First-principles data

Mg₂TiSnAs₄(103) surface [No. 121]
functional: r²SCAN+rVV10
remark: may be polar
γ_surf: 0.87 J m⁻²

beta-BaZn₂As₂(103) surface
functional: DFT-r2SCAN
γ_surf: 0.46 J m⁻²

Mo₂AlB₂(110) surface [No. 127]
functional: DFT-r2SCAN
γ_surf: 2.86 J m⁻²

Ho₃Pt₂(001) surface [No. 127]
functional: DFT-r2SCAN
γ_surf: 1.24 J m⁻²

KBaRhMoO₆(110) surface [No. 216]
functional: DFT-r2SCAN
γ_surf: 1.32 J m⁻²

Na₃LiMo₆Se₈(001) surface [No. 2]
functional: DFT-r2SCAN
γ_surf: 0.44 J m⁻²

L12 MgAg₃(221) surface
functional: DFT-r2SCAN
γ_surf: 1.03 J m⁻²

BeGeO3 [R-3c], (01-18) surface
functional: DFT-r2SCAN
γ_surf: 0.99 J m⁻²